Computed values

r²SCAN predicts that Hf5C2 [I4_1/a, tetragonal] has a magnetization M of 0.00 μ_B/atom.
r²SCAN+rVV10 predicts that Cu3Ge2Sb5 [R-3m, rhombohedral] has a volume per atom of 23.5 A^3/atom.